Calculated properties

Sc3Cu4Sn4 in Immm / r²SCAN / Sc 3d partial density of states at the Fermi level per eV per Sc atom: 0.42 / Cu 3d partial density of states at the Fermi level per eV per Cu atom: 0.057 / Sn 5s partial density of states at the Fermi level per eV per Sn atom: 0.010 / Sn 5p partial density of states at the Fermi level per eV per Sn atom: 0.15
Li₃Fe₄CrO₈ in C2/m / r2SCAN+U / μ_0M_s: 0.54 T
Mn₄ZnC₂P in P6̄m2 / r²SCAN / color coordinate L*: 78 / a* (CIELAB colour): 1 / b* (CIELAB color): 5 / metric chroma C*_ab: 6
TiZn₅ in Immm / r²SCAN / number of 3d electrons per titanium atom in filled states: 3.4 / Ti 3d-band center vs. E_F (occupied states): -1.22 eV / number of 3d electrons per zinc atom in filled states: 10 / Zn 3d-band center vs. E_F (occupied states): -7.46 eV